- SrCaF4 (P4/mmm): r2SCAN meta-GGA theoretical band gap 7.60 eV
- tetragonal Mn₂BaP₂ (I4/mmm), element: Mn: PBEsol+U+V (U and V by linear response) highest PBEsol+U+V on-site magnetic moment 4.12 μ_B
- tetragonal CrMnSbO₆ (P4₂nm): r2SCAN+U heat of formation -1.94 eV per atom
- S5O4 (I-4): HSE06 hybrid DFT theoretical E_g (direct) 1.92 eV
- tetragonal Ir₂SrAs₂ (I4/mmm): GGA-PBE net magnetization 0.00 μ_B/atom
- cubic BiLi₂Na (Fm3̄m): HSE06 hybrid DFT heat of formation -0.59 eV per atom
- B6P (R-3m): diffusion Monte Carlo on cohesion (with LDA's fixed nodes, against r2SCAN+rVV10) change in cohesive energy on going from DFT to diffusion QMC -0.22 eV per atom
- orthorhombic Cu₂BaKS₄ (Amm2): r2SCAN meta-GGA theoretical band gap 0.00 eV
- tetragonal YB₂C₂ (P4/mbm), wavelength: 633, thickness: 10: r2SCAN meta-GGA minimum plasma energy over polarizations 5.19 eV, middle principal plasma frequency normalised by the highest 1, width of the transparency window above the lowest plasmon 0.00 eV, R at 633 nm 43 %, plasmonic figure of merit −ε′/ε″ at 633 nm 0.03, L* 57
- orthorhombic AuKRb₂O₂ (Pnnm): HSE06 hybrid DFT theoretical band gap 3.05 eV
- double perovskite InCuCs₂Br₆: r2SCAN meta-GGA V/N 31.5 Å³ per atom
- orthorhombic NiSiSe (Pca2₁): GGA-PBE theoretical band gap 0.00 eV
- Eu4H3Cl5 (P-42m), U: 5, valence: 2: r2SCAN+U, with Eu²⁺ and U = 5 eV r2SCAN+U energy of the highest occupied 4f state 0.8 eV, lowest empty 4f level in r2SCAN+U 11.2 eV
- CsSiCl3 (R3m): r2SCAN+rVV10 mass density 2.85 g/cm^3, formation energy with respect to competing phases 182 meV per atom, cohesive energy per atom 3.42 eV per atom
- triclinic MoS₂Br₃ (P1̄): r2SCAN+U+rVV10 theoretical band gap 1.42 eV
- hafnon (HfSiO₄): r2SCAN meta-GGA high-frequency dielectric constant 3.70, min. optical phonon freq. (Γ point) 142 cm^-1, highest Γ-point phonon frequency including LO–TO splitting 1111 cm^-1; vs measured: HfSiO4 (phase not stated): electronic permittivity = 3.8
- monoclinic SnCaGeF₆ (Cc): GGA-PBE V/N 27.4 Å³ per atom
- orthorhombic PClF₂ (Pnma): r2SCAN+D4 theoretical band gap 4.86 eV
- monoclinic MoNbCa₂O₆ (P2₁/c): r2SCAN meta-GGA mass density 5.00 g/cm^3, cohesive energy per atom 6.23 eV per atom
- monoclinic ReCsCl₄ (C2/c), transition: Néel: r2SCAN linear response θ_CW (linear response) -427 K, spin-wave bandwidth (linear response) 59 meV, magnon velocity from linear response 33.4 km/s
- monoclinic SnCa₅Br₆ (C2/m): r2SCAN+rVV10 net magnetization 0.00 μ_B/atom
- Tl3Bi2O4Br3 (P4/mmm): r2SCAN+rVV10 net magnetization 0.00 μ_B/atom
- trigonal MoBe₂Si₂N₅ (P3m1): r2SCAN meta-GGA (remark: the magnetic order is undecided) largest local moment 0.55 μ_B, magnetization 0.12 T, modulus of the electron spin polarization P(E_F) 74 %, energy advantage of parallel spin alignment over the best alternative arrangement 0.0 meV per magnetic atom
- cubic Pt₄HoSb (F4̄3m): r2SCAN meta-GGA V/N 18.3 Å³ per atom
- monoclinic ZnLiF₃ (Cm): GGA-PBEsol V/N 10.8 Å³ per atom
- CaAlSi (P-6m2): r2SCAN meta-GGA net magnetization 0.00 μ_B/atom
- cubic Pd₃TlO₄ (Fm3̄m): GGA-PBE V/N 14.3 Å³ per atom
- orthorhombic NO₂Cl (P2₁2₁2₁): r2SCAN+D4 mass density 1.86 g/cm^3, formation energy with respect to competing phases 30 meV per atom
- orthorhombic Ni₂Nb₂ZrB₄ (Immm): r2SCAN meta-GGA mass density 7.45 g/cm^3, formation energy with respect to competing phases 46 meV per atom, cohesive energy per atom 6.56 eV per atom, electronic DOS g(E_F) 0.26 per eV per atom
- monoclinic NaB₃O₅ (P2₁/c): r2SCAN+rVV10 net magnetization 0.00 μ_B/atom
- tetragonal RbOH (P4mm): HSE06 hybrid DFT theoretical band gap 5.63 eV
- Ag3PO4 (R3c): r2SCAN meta-GGA net magnetization 0.00 μ_B/atom